DFT results

We ran PBEsol on ZrMgSi (P-6m2) (on the lattice of ZrZnSi) and found that its density of states within about 0.2 eV of the Fermi level is 0.173 states/eV per atom, its mean Fermi velocity is 4.383 10⁵ m/s, its Drude plasma energy (mean over directions) is 2.326 eV, its Drude plasma energy (in the basal plane) is 2.324 eV, its Drude plasma energy (along c) is 2.332 eV and its resistivity times mean free path, ρλ (mean over directions) is 42.53 10⁻¹⁶ Ω m².
We ran PBEsol on Nb2Sn (Cmmm) and found that its density of states within about 0.2 eV of the Fermi level is 0.612 states/eV per atom, its shear modulus (Hill average) is 63.23 GPa, its Young's modulus (Hill average) is 168.2 GPa, its Poisson's ratio (Hill average) is 0.330, its longitudinal speed of sound in a polycrystal is 5.240 km/s and its transverse speed of sound in a polycrystal is 2.637 km/s.
We ran rSCAN on CrPd3 (Pm-3m) (on the lattice of CrRh3) and found that its density of states within about 0.2 eV of the Fermi level is 1.259 states/eV per atom, its mean Fermi velocity is 2.759 10⁵ m/s, its spin polarisation near the Fermi level is 52.22 % and its largest spin moment on one atom is 3.215 μB.
We ran r2SCAN+SOC on MoCuAl2 (P4/mmm) and found that its density of states within about 0.2 eV of the Fermi level is 0.330 states/eV per atom, its largest spin moment on one atom is 0.584 μB and its largest orbital moment on one atom, in size is 0.012 μB.
We ran PBEsol on Mg2YSi2 (P4/mmm) and found that its density of states within about 0.2 eV of the Fermi level is 0.360 states/eV per atom, its shear modulus (Hill average) is 43.86 GPa, its Young's modulus (Hill average) is 109.9 GPa, its elastic constant C11 is 126.5 GPa, its elastic constant C12 is 49.12 GPa and its elastic constant C13 is 35.54 GPa.
When ScInTe2 (R-3m) is calculated with BEEF-vdW, the density of states within about 0.2 eV of the Fermi level is 0.219 states/eV per atom and the mean Fermi velocity is 2.032 10⁵ m/s.
We ran mBEEF on ScZrCu4Ga2 (P-6m2) and found that its density of states within about 0.2 eV of the Fermi level is 0.408 states/eV per atom.
When Sn2Si2CGe3 (Pmm2) is calculated with LDA, the density of states within about 0.2 eV of the Fermi level is 0.116 states/eV per atom, the shear modulus (Hill average) is 50.07 GPa, the Young's modulus (Hill average) is 125.4 GPa, the Poisson's ratio (Hill average) is 0.252, the Vickers hardness (empirical estimate) is 7.561 GPa and the longitudinal speed of sound in a polycrystal is 5.323 km/s.
When ordered Sn0.9Si0.1 (R3m) (+1% biaxial strain in the (0001) plane) is calculated with HSE06, the density of states within about 0.2 eV of the Fermi level is 0.036 states/eV per atom, the energy relative to the unstrained cell is 2.155 meV/atom and the mean in-plane stress, positive in tension is 1.012 GPa.
When Pb2Sc2STe4 (R3m) is calculated with r2SCAN+rVV10, the density of states within about 0.2 eV of the Fermi level is 0.175 states/eV per atom.
We ran HSE06 on Ti4CAs2N (P-3m1) and found that its density of states within about 0.2 eV of the Fermi level is 0.371 states/eV per atom.
When LaZnSn2Si (I4mm) (on the lattice of LaZnAl2Si) is calculated with r2SCAN-L, the density of states within about 0.2 eV of the Fermi level is 0.433 states/eV per atom.
We ran PBEsol on Zr5Si (Cmmm) and found that its density of states within about 0.2 eV of the Fermi level is 1.338 states/eV per atom, its Drude plasma energy (mean over directions) is 3.153 eV and its resistivity times mean free path, ρλ (mean over directions) is 12.20 10⁻¹⁶ Ω m².
We ran r2SCAN+SOC on Ta4N3 (I4/mmm) (+0.8% uniaxial strain along [001]) and found that its density of states within about 0.2 eV of the Fermi level is 0.267 states/eV per atom, its energy relative to the unstrained cell is 1.290 meV/atom and its uniaxial stress, positive in tension is 4.247 GPa.
We ran r2SCAN+rVV10 on Mn2AuGe (P4/mmm) and found that its density of states within about 0.2 eV of the Fermi level is 0.366 states/eV per atom, its mean Fermi velocity is 6.369 10⁵ m/s, its spin polarisation near the Fermi level is -18.38 % and its largest spin moment on one atom is 4.140 μB.
We ran PBEsol+SOC on YbCo2 (Fd-3m) (+1% biaxial strain in the (001) plane) (remark: 4f moments left out) and found that its density of states within about 0.2 eV of the Fermi level is 1.405 states/eV per atom, its largest spin moment on one atom is 1.358 μB and its largest orbital moment on one atom, in size is 0.108 μB.